| compound | case | method | shortest bond length from Au to the ligand's ring N [Å] | longest bond length from Au to the ligand's ring N [Å] | gold–water bond length [Å] |
|---|---|---|---|---|---|
| [Au(C<sub>2</sub>H<sub>3</sub>N<sub>3</sub>)<sub>2</sub>(H<sub>2</sub>O)<sub>2</sub>]3+ in water | square planar, singlet, ligand bound by 2 ring N, protonated at ring N ×2; ligand, in any protonation state: 1,2,4-triazole | B3LYP-D4/C-PCM with no outer waters | 1.986 | 1.993 | 2.045 |